{"compound": "methyl-terminated amorphous SiO2 with residual OH (2.8 Si-CH3 and 1.4 OH per nm²), a model of SiOCH", "system": "reaction O-H* + Ir(MeCp)(chd) → O-Ir(chd)* + MeCpH (Ir(MeCp)(chd) = (1,3-cyclohexadiene)(methylcyclopentadienyl)iridium), in-plane cell area 1.45 nm²", "method": "r²SCAN+rVV10", "remark": "one patch of a glass that a learned potential made; the slab may have a lower form", "interatomic distance across the newly formed Ir–O bond in the relaxed product [Å]": 1.92}